Computed values

ωB97X-D3(BJ) predicts that gaseous ZrCpBr3⁺ (doublet, cation of: tribromo(cyclopentadienyl)zirconium) has a ∠(Br–Zr–Cp)_min of 99 deg and a θ$_{max}$(Br–Zr–Cp) of 114 deg.